| Crystal | Case | Method | Remark | avg. Bader charge (bonded Si neighbors, pre-kick) [e] |
|---|---|---|---|---|
| initially clean asymmetric-dimer Si(100)-p(2×2) with Cl added to a coverage of 3.4 × 10¹⁴ atoms/cm² | recoil ejection of Cl from the surface, outward normal impulse on an outermost chlorine atom bound to 1 surface silicon atom, 1.18 nm² simulation cell at 0 K | r2SCAN meta-GGA | Bader's method divides the host's own bonds unreliably | 0.73 |